We ran r2SCAN with HSE06 band edges + a hydrogenic model with r2SCAN's band mass on a Gd substitutional on Zn in ordered Mg₀.₁₂₅Zn₀.₈₇₅Se in F4̄3m, #216 (ordered alloy, Wyckoff position 4b coordinated by 4 Se atoms at 2.47 Å on average, with Gd and Zn chemical potentials of 0 and 0 eV referenced to the pure elements) (remark: the guest's 4f shell is frozen; not checked against measurements) and found that its ΔE_f(q = 0) with the Fermi energy at the VBM is -0.74 eV.
When an Ir interstitial defect in 4H-SiC in P6₃mc, #186 (4H polytype, charge 0, spin 1/2, about C1 symmetry, nucleus: C with 3 Si at 1.77 to 2.08 Å and 1 Ir at 1.93 Å, with the most spin) is calculated with HSE06, the A(¹³C) principal value (smallest in magnitude) is 12.4 MHz, the intermediate-magnitude principal value of the ¹³C hyperfine tensor is 14.0 MHz, the principal ¹³C hyperfine coupling constant of largest magnitude is 115 MHz and the core-polarization contribution to the ¹³C isotropic hyperfine coupling constant is -38.9 MHz.
When the reaction Al(dmap)(CH3)2* → Al(CH3)2* + dmap* on Al/Ni-terminated NiAl(110) precovered with 2.4 dmap per nm² (1.64 nm² cell, dmap: 1-dimethylamino-2-propoxide) is calculated with r2SCAN+rVV10//rev-vdW-DF2 (remark: the same calculation in rev-vdW-DF2 missed its lab check on clean surfaces' barriers; the layer has a lower arrangement that the search missed; the layer rearranges into a higher form than its reference, and a lower one may exist), the activation energy (E_a) relative to the adsorbed reactant state is 1.64 eV and the energy of the activated complex relative to the reactant in the gas phase is 1.07 eV.
When interstitial Au in BiSbTe3 in P2/m (an ordered alloy) is calculated with HSE06 + a hydrogenic model with r2SCAN's band mass (remark: an unsure finite-size correction; a lower state may be missing; spin-orbit coupling matters here, and is left out; less sure for a partly filled d or f shell; this method missed its lab check), the charge-state transition level (+1/0) referenced to the VBM is 0.63 eV and the donor ionization energy (+1/0) is 0.00 eV.
We ran r2SCAN on HSE06 geometries on Tc on Ga's site in InGaZnO4 in P2/m (Ga and Zn ordered in rows, charge 0, spin 2, about Cs symmetry, nucleus: O with 1 Ga at 1.84 Å, 1 Zn at 1.99 Å and 1 Tc at 2.03 Å, 2.03 Å from the atom with the most spin, mean of 2 alike) (remark: in a test radical the isotropic part was over 25% off the all-electron value) and found that its isotropic ¹⁷O HFCC is -13.1 MHz and its ¹⁷O anisotropic HFCC A_aniso (A∥ = A_iso + 2A_aniso) is 1.13 MHz.
When a Na interstitial defect in Ti₂AlN in P6₃/mmc, #194 is calculated with optB86b-vdW on r2SCAN geometries (remark: not checked against measurements), the heat of solution of Na from bulk sodium is 4.76 eV.
We ran r2SCAN with HSE06 band edges on a Pt substitutional on Y in rhombohedral YOF (remark: spin-orbit coupling matters here, and is left out; less sure for a partly filled d or f shell; the carriers may be the host's own; a charge may not be stable; the host's gap may be too narrow) and found that its charge-state transition level (+3/+2) referenced to the VBM is 0.57 eV and its charge-state transition level (+3/+2) under the CBM is 6.07 eV.
We ran DD-PBE0 on HSE06 geometries on an Ir substitutional on Ga in GaN (charge -1, spin 3/2, about C3v symmetry, nucleus: N with 3 Ga at 1.90 to 1.91 Å and 1 Ir at 2.14 Å, 2.14 Å from the atom with the most spin, mean of 3 alike) and found that its ¹⁴N isotropic hyperfine coupling constant is 7.44 MHz, its ¹⁴N dipolar HFCC A_dip (A∥ = A_iso + 2A_dip) is 1.38 MHz, its quadrupolar coupling constant C_Q for nitrogen-14 is 0.12 MHz and its net spin within the atom's Voronoi cell is 0.172 electrons.
When a La–La defect pair (La_{Zr}–La_{Hf}) in ordered Hf₀.₅Zr₀.₅O₂ in Pc, #7 (polar orthorhombic phase, Hf and Zr in alternate (001) planes, charge -1, spin 1/2, about C1 symmetry, nucleus: O with 1 Hf at 1.99 Å, 1 Zr at 2.15 Å, 1 O at 2.26 Å and 1 La at 2.57 Å, 2.26 Å from the atom with the most spin) is calculated with HSE06 (remark: this charge is never the stable one; the defect's images may have set the spin's place), the isotropic ¹⁷O HFCC is -47.6 MHz, the ¹⁷O anisotropic HFCC A_aniso (A∥ = A_iso + 2A_aniso) is -65.2 MHz, the quadrupolar coupling constant χ of oxygen-17 is -6.83 MHz, the η is 0.48, the net spin within the atom's Voronoi cell is 0.405 electrons and the s-projected spin magnetization within the atom's PAW sphere is 0.009 electrons.
We ran HSE06 on As at the Ga site near the interface of pseudomorphic In₀.₅Ga₀.₅As on an InP(001) substrate (interface 1, 8.1 Å into In₀.₅Ga₀.₅As, 4×As coordination) (remark: one site in one model; this method missed its lab check) and found that its E_T,vert(+2→+1) − E_V(In₀.₅Ga₀.₅As) is 0.34 eV, its reorganisation energy released in charge state +1 after vertical charge transition from +2 is 0.17 eV, its E_T,vert(+1→+2) − E_V(In₀.₅Ga₀.₅As) is 0.01 eV, its reorganisation energy released in charge state +2 after vertical charge transition from +1 is 0.16 eV and its mass-weighted displacement ΔQ between charge states +2 and +1 is 2.1 amu^½ Å.
We ran LAK on r2SCAN+rVV10 geometries on Re-doped 2H-MoS₂ (P63/mmc) with 3.12% of Mo sites substituted (5.8×10²⁰ cm⁻³) (layered crystal in bulk form, neutral dopant superlattice, r2SCAN+rVV10 cell parameters of the undoped host, SOC excluded) (remark: not checked against measurements) and found that its CBM weight on Re is 6.5 % and its spin splitting at the bottom of the conduction band (E_minority − E_majority) is 0.026 eV.
We ran r2SCAN on an Au substitutional on Ga in ordered Ga₀.₇₅Al₀.₂₅P in P4̄3m, #215 (chemically ordered alloy) (remark: this charge state isn't settled) and found that its QTAIM charge of the Au atom with the defect in the +1 charge state is -0.10 e and its QTAIM charge of the Au atom with the defect in the 0 charge state is -0.14 e.
We ran r2SCAN+rVV10 on polar orthorhombic (Pca21) ZrO₂ with Ga on 12.5% of the cation sites and compensating vacancies on 3.12% of the O sites ((111) thin film under 0% biaxial strain, one quasirandom Zr₂₈Ga₄O₆₂ supercell) (remark: not checked against measurements; the polar phase is strongly distorted) and found that its a-axis lattice constant is 5.262 angstrom, its b-axis length is 5.027 angstrom and its cell parameter c is 5.096 angstrom.
We ran r2SCAN on r2SCAN+rVV10 geometries on a substrate-free HfO₂ film 6 cation layers thick, cut parallel to the (001) plane of the monoclinic P21/c crystal (unpassivated slab, 2×1 in-plane supercell, 1 Ca in place of Hf and 1 missing O per 53 Å², dopants in the second cation plane) (remark: the same calculation in r2SCAN+rVV10 missed its lab check; includes a lasting rearrangement of the host; includes a move of the O vacancy to the surface) and found that its segregation energy of Ca from the film's middle, negative if favorable is -0.832 eV per Ca.
When BP (F-43m) with Si on 3.12% of the P sites (1.3×10²¹ cm⁻³) (periodic array of neutral dopants, at the undoped r2SCAN lattice, no spin-orbit coupling) is calculated with TASK on r2SCAN geometries (remark: the same calculation in HSE06 missed its lab check), the theoretical ΔE_g (undoped host, same hole density, jellium background) is 0.020 eV, the hole optical mass in the jellium-doped pure host at equal carrier density is 0.374 m0 and the unscreened plasma frequency ħω_p (undoped host, same hole density, compensating jellium) is 2.22 eV.
When TaBr₅(ads) → TaBr₄(ads) + Br(ads) on Al-terminated Al₃Ta(110), C₂H₅-precovered at 5.0 nm⁻² (simulation cell of 1.4 nm² in the surface plane) is calculated with rev-vdW-DF2 (remark: this method missed its lab check on clean surfaces' barriers; the layer rearranges into a higher form than its reference, and a lower one may exist), the activation energy (E_a) relative to the adsorbed reactant state is 0.68 eV and the energy of the activated complex relative to the reactant in the gas phase is 0.17 eV.
We ran ωB97M-V/SMD//B3LYP-D4 on breaking of the Si–O bond in the SiO₂ model compound Si(OH)F₂-OSi(OH)₃ by HF combined with H₃PO₄ under aqueous conditions (with 3 extra water molecules treated explicitly, 1 mol L⁻¹ preassembled etchant, via an associative pathway) (remark: this method missed its lab check; in ωB97M-V/SMD it lies below a neighboring minimum, so is no barrier from that side) and found that its G(TS2) − G(separated reactants) for H transfer at 25 °C is 35.7 kJ mol⁻¹.
When an isolated Ag adatom on Cl-covered Si(111) (Cl bound 1:1 to the top-layer Si atoms) is calculated with transition-state theory on PBEsol with r2SCAN+rVV10's prefactor (remark: the same calculation in r2SCAN+rVV10 missed its lab check on barriers; only a scale, as the barrier is under 3 kT), the hopping rate per path in the easiest direction at 250 °C is 9.4e+10 s⁻¹ and the hopping rate per path in the easiest direction at 400 °C is 1.8e+11 s⁻¹.
When a bilayer of GaSe-type GaInS2 (S-In-Ga-S from the bottom) on HfSe2 with its upper layer shifted 7/12 of the cell's long diagonal from AbC CaaC stacking (letters read from the bottom, capitals for anions, all layers strained to one lattice, AbC AbbA stacking at 1/3) is calculated with r2SCAN+rVV10 (remark: not checked against measurements), the energy relative to AbC AbbA stacking is 15.78 meV per unit cell, the vertical separation between the closest atomic planes of neighboring layers is 3.218 angstrom and the electrostatic potential difference (vacuum above minus vacuum below) is 353.2 mV.
When the etch step SF6(g) → 2 F (each on 2 Hf) + SF4 (on 1 O), with the surface's O-Hf formed, and Hf-O parted (SF6 breaking its S-F bond) on adsorbate-free m-HfO₂(001) (lateral cell area of 1.06 nm²) is calculated with rev-vdW-DF2//r2SCAN+rVV10 (remark: not checked against measurements; the surface is metastable, as it has a lower form), the intrinsic activation energy (relative to the adsorbed reactant) is 0.85 eV, the TS energy relative to separated reactants is 0.61 eV, the barrier height for the reverse reaction is 3.81 eV and the overall barrier (largest rise from any state to a later one) is 0.85 eV.
When the aqueous conversion of [Ru(OH)₄(H₂O)₂] and C₄H₆O₆ into [Ru(C₄H₃O₆)(OH)(H₂O)₂] with elimination of 3 H₂O (ligand, in any protonation state: L-tartrate) is calculated with r2SCAN-D4/SMD//B3LYP-D4 with 12 explicit outer waters (remark: not checked against measurements, and ωB97M-V/SMD's mean absolute error on binding constants is 2.5 log units), the log K value for the reaction at 25 °C is 7.5.
When one impact of a neutral 25 eV Kr atom on rearranged amorphous SiO₂ with F (impinging along the normal, aimed 0.1 Å from the highest Si, with the line 0.89 Å from an F atom 0.8 Å over the top and 0.10 Å from an Si atom 0.4 Å under the top, surface at 0 K) is calculated with r2SCAN molecular dynamics (remark: the total energy wasn't well conserved; one trajectory, not a mean; a learned potential made the glass), the highest recoil energy among the slab's oxygen atoms is 1.46 eV, the highest recoil energy among the slab's silicon atoms is 1.84 eV and the highest recoil energy among the slab's fluorine atoms is 7.85 eV.
We ran r2SCAN+rVV10 on a C atom (in C2H5; bonded to 2 H and C, and to 3 W of the surface; one of 2 alike) of the adsorbed product of the step ZnEt* → Zn* + Et* (earlier: ZnEt2 dissociates at its bond to Et) on bare W(110) slab (adsorbed at a surface density of 0.88 × 10¹⁴ per cm²) (remark: the product may have lower forms) and found that its C–H bond length is 1.13 angstrom, its bond length d(C-C) is 1.52 angstrom, its shortest adsorbate–surface C–W distance is 2.26 angstrom, its max. C-W bond length (adsorbate-substrate) is 2.46 angstrom and its Δz above the uppermost heavy atom of the adsorbate-free surface is 1.8 angstrom.
When gaseous Cr(CO)4(PMe3) (name: tetracarbonyl(trimethylphosphine)chromium) is calculated with binary-encounter-Bethe (BEB) theory on G0W0 levels//ωB97X-D3(BJ) (remark: not checked against measurements), the peak electron-impact total ionization cross section (TICS) is 30.2 Å² and the peak position of the electron-impact ionization cross section is 82 eV.
We ran harmonic transition-state theory on r2SCAN+rVV10//rev-vdW-DF2 on the reaction CH3CH(CH3)OH* → CH3CH(CH3)O* + H* on Ru(0001) precovered with 1.9 chd per nm² (1.59 nm² cell, chd: 1,3-cyclohexadiene) (remark: the same calculation in rev-vdW-DF2 missed its lab check on clean surfaces' barriers; any barrier to entering the layer is left out; may be too fast, as any rise to the separated fragments isn't counted) and found that its log10(s_r) at 300 °C, with s_r the reactive sticking coefficient without blocking by the layer is 0.0.
When the etch step (*Ge)(*GeH)2GeH + Br(g) → (*Ge)(*GeH)2Ge• + HBr(g) (Br• taking H) on H-terminated Ge(110) (one H per surface Ge atom) (periodic slab with a lateral area of 1.36 nm²) is calculated with rev-vdW-DF2//r2SCAN+rVV10 (remark: r2SCAN+rVV10 missed its lab check on barriers; a barrierless path may exist; a higher saddle may lie on the way; a lower path may exist; other bonds change too; semilocal DFT tends to lower or remove radicals' barriers; the etchant has already bound at the start; the saddle covers only a later part of the step; the saddle may be that of another motion; without the halogen atom's spin-orbit coupling), the barrier height relative to the separated reactants is -0.97 eV.
We ran LC-ωPBE-D3(BJ)/SMD//B3LYP-D4 on the aqueous cleavage of the Si-C bond of Si(OH)2F-CH2SiH3 (a cluster model of SiC or SiCO) by water (helped by NH3) (explicit solvation by 3 further H2O, 1 mol dm⁻³ etchant, by an associative mechanism) (remark: this method missed its lab check; the change with temperature is unreliable) and found that its lg(k/s⁻¹) per bond from Eyring theory at 80 °C and c(etchant) = 1 mol/L is -9.1.
We ran TASK on r2SCAN+rVV10 geometries on a metal-ferroelectric-metal stack of (001)-oriented P4mm PbTiO₃ and Ir(001) electrodes at zero bias (TiO₂-terminated bottom, PbO-terminated top, 16 cation monolayers, fcc Ir electrodes strained to match the film, abrupt single-domain supercell) (remark: not checked against measurements; carriers spilled into the film in r2SCAN+rVV10, so barriers and fields reflect a pinned band edge, not the interface; such voltages were far off in lab checks, mostly with the wrong sign) and found that its built-in bias V_bi (TE minus BE electron barrier, D = 0) is 0.93 V.
We ran RPBE//r2SCAN+rVV10 on the removal of one surface atom as CuBr(g) on HBr-covered Cu₂O(111) (4.8 HBr/nm², initially bare) (lateral cell area of 1.24 nm²) (remark: not checked against measurements; a rebuilt layer, which a real surface needn't reach; an upper bound) and found that its removal energy of the most easily removed site found, with surface species providing any ligands is 1.46 eV.
We ran RPBE + defect scattering theory on a Cl interstitial defect in Al₆Re in Cmcm, #63 (remark: not checked against measurements; only the initial slope, as a whole at.% may add far less; a host atom left its site as it relaxed) and found that its isotropic average of the dilute-limit defect resistivity per at.% is 46.5 μΩ cm per at.%.
We ran HSE06-D3(BJ)//r2SCAN+rVV10 on the etch step (*N)2(*NH)HfF + HF(g) + H2O(g) → (*N)2HfF2···*NH2 + H2O(g) (HF adding across the Hf-N back bond (to *NH), with H2O as the proton's relay; Hf in place of the reacting Si atom; the site also has a dative bond to *NH) on β-Si₃N₄(0001) with NH₂ and NH coverages of 6.0 and 6.0 nm⁻² (periodic slab with a lateral area of 1.50 nm²) (remark: not checked against measurements) and found that its pre-reaction coadsorption energy of the two molecules (negative values indicate binding) is -1.39 eV.
When Re migration by the interstitial mechanism in NiSi2 in Fm-3m is calculated with r2SCAN, the net Bader charge of the Re atom in the transition state is -1.08 e, the magnetic moment of Re at the transition state is 0.36 μ_B, the relaxation volume at the saddle point is 24.9 Å3, the minimum Re-Si distance at the transition state is 2.27 angstrom and the minimum Re-Ni distance at the transition state is 2.58 angstrom.